Computed values

orthorhombic Ni3Cu3Sn2 in Pmm2 was studied in DFT-PBEsol, where its cell length a equals 4.272 Å, its lattice parameter b equals 5.344 Å, its lattice constant c equals 4.568 Å, its ρ equals 9.620 g/cm³ and its mean nearest-neighbour (NN) spacing equals 2.564 Å.

Within AM05, orthorhombic TiTaW6 in Pmmm is found to have a N(E) within ~0.2 eV of E_F of 0.511 states/eV per atom.

Within DFT-PBE, trigonal CdGeNAs in P3m1 (at 3 GPa) is found to have a ΔV/V_0 of -3.886 %.

Cs2GeCl3I3 in R3m was studied in DFT-PBEsol, where its ρ equals 4.147 g/cm³, its mean nearest-neighbour (NN) spacing equals 2.784 Å, its cell length a equals 7.837 Å, its lattice constant c equals 18.65 Å and its average distance from the Ge site to its 3 nearest neighbors equals 2.312 Å.

tetragonal HfTiZr2O8 in P-42m (+1.5% axial strain in the [001] direction) was studied in DFT (r2SCAN), where its theoretical band gap equals 3.7 eV.

Within DFT (r2SCAN), WVS2Te2 in P-6m2 (remark: doubtful: it includes the strain energy of another functional's geometry) is found to have a formation energy of -0.5 eV/atom.

Within PW91, IrNiSi4 in R-3m (at 2.5 GPa) is found to have a theoretical band gap of 0.0 eV.

rhombohedral Ge2BiSbTe5 in R3m was studied in rev-vdW-DF2, where its cell length a equals 4.260 Å, its lattice constant c equals 53.74 Å, its ρ equals 6.570 g/cm³ and its mean nearest-neighbour (NN) spacing equals 2.965 Å.

Within DFT-PBEsol, Cd3TeS2 in Cmc21 (+2.4% uniaxial strain along [100]) is found to have a strain energy per atom of 2.071 meV/atom and a tension-positive uniaxial stress of 1.063 GPa.

Within DFT-PBE, LaTaO4 in P2/c (remark: doubtful) is found to have a directionally averaged hole effective mass (harmonic mean) of 1.892 m_e.

monoclinic Ti2PdNiSi4 in Pm (at 3 GPa) was studied in DFT (r2SCAN), where its V/N equals 14 Å³ per atom.

tetragonal Fe4RhCo3 in P4/mmm (at 3 GPa) was studied in DFT-PBEsol, where its V/N equals 11 Å³ per atom.